DFT (PBE) gives GeSnO4 (F-43m) (remark: doubtful) a hole effective mass mh* harmonically averaged over directions of 2.658 m0.
WC gives CdPbCs2Cl6 (P4/mmm) a hole effective mass mh* harmonically averaged over directions of 0.239 m0.
LDA (VWN) gives orthorhombic Ca2Si (Pnma) (-3% uniaxial strain along [010]) a hole effective mass mh* harmonically averaged over directions of 0.457 m0.
rev-vdW-DF2 predicts that MoW3Te8 (Imm2) (-0.75% uniaxial strain along [001]) (remark: doubtful) has a hole effective mass mh* harmonically averaged over directions of 0.530 m0.
DFT (r2SCAN) predicts that α-Cr2O3 (+1% biaxial strain in the (10-10) plane) (remark: doubtful) has a hole effective mass mh* harmonically averaged over directions of 2.900 m0.
DFT (r2SCAN) predicts that Al3Ga2InN6 (Cm) has a hole effective mass mh* harmonically averaged over directions of 0.765 m0.
DFT (PBEsol) predicts that TaBaSbO6 (F-43m) (remark: doubtful) has a hole effective mass mh* harmonically averaged over directions of 1.436 m0.
DFT (PBE) predicts that ZrGeSiO6 (P2) (at 5 GPa) (remark: doubtful) has a hole effective mass mh* harmonically averaged over directions of 2.696 m0.
DFT (PBE) predicts that GaYN2 (P3m1) (on the lattice of InGaN2) has a hole effective mass mh* harmonically averaged over directions of 1.522 m0.
DFT (LDA) predicts that AlScO3 (I4/mcm) (remark: doubtful) has a hole effective mass mh* harmonically averaged over directions of 1.108 m0.
DFT (PBEsol) predicts that LuSc2LaO6 (R32) has a hole effective mass mh* harmonically averaged over directions of 0.811 m0.
PBE+D3(BJ) predicts that Mo4SSe7 (P3m1) (-1% biaxial strain in the (0001) plane) has a hole effective mass mh* harmonically averaged over directions of 1.208 m0, an E(ε) − E(0) of 2.998 meV per atom and a mean in-plane stress σ∥ (positive = tensile) of -2.366 GPa.
DFT (LDA) gives Ga2In3N5 (Cm) (remark: doubtful: the gap is so narrow that the bands may be inverted) a hole effective mass mh* harmonically averaged over directions of 0.113 m0.
DFT (PBE) predicts that a sheet of GaS (+1.5% biaxial strain in its plane) (remark: doubtful) has a hole effective mass mh* harmonically averaged over directions of 2.755 m0.
DFT (PBE) gives GaInSc2O6 (P-6m2) a hole effective mass mh* harmonically averaged over directions of 1.276 m0.
WC gives cotunnite-type SrH2 (-2.4% biaxial strain in the (001) plane) a hole effective mass mh* harmonically averaged over directions of 2.086 m0, an E(ε) − E(0) of 4.197 meV per atom and a mean in-plane stress σ∥ (positive = tensile) of -2.034 GPa.
PBE+D3(BJ) predicts that InGaS2 (P-6m2) has a hole effective mass mh* harmonically averaged over directions of 0.368 m0, an arithmetic mean of the Voigt and Reuss shear moduli of 18.73 GPa, an E_Hill of 47.07 GPa, an elastic tensor component C11 of 88.97 GPa and an elastic tensor component C12 of 26.43 GPa.
PBE+D3(BJ) gives Ge3Si3N8 (C2) (+2.4% biaxial strain in the (010) plane, other dimensions held) (remark: doubtful) a hole effective mass mh* harmonically averaged over directions of 1.408 m0.
DFT (PBE) predicts that HfSnO2S (P4/mmm) has a hole effective mass mh* harmonically averaged over directions of 0.142 m0.
DFT (PBEsol) gives YLuSi2O7 (C2) (+1.6% uniaxial strain along [001], other dimensions held) a hole effective mass mh* harmonically averaged over directions of 2.793 m0, an E(ε) − E(0) of 1.775 meV per atom and a uniaxial stress (tension positive) of 3.200 GPa.
DFT (PBEsol) gives TiZrO4 (C2/m) (-1% biaxial strain in the (001) plane) (remark: doubtful) a hole effective mass mh* harmonically averaged over directions of 2.015 m0.
DFT (LDA) predicts that Sn3Ge3N8 (Pm) (-3% biaxial strain in the (001) plane, other dimensions held) (remark: doubtful) has a hole effective mass mh* harmonically averaged over directions of 1.763 m0.
DFT (r2SCAN) gives K3Cl2I (P-6m2) (at 8 GPa) a hole effective mass mh* harmonically averaged over directions of 0.752 m0.
LAK predicts that HgZn5S6 (P3m1) has a hole effective mass mh* harmonically averaged over directions of 0.668 m0.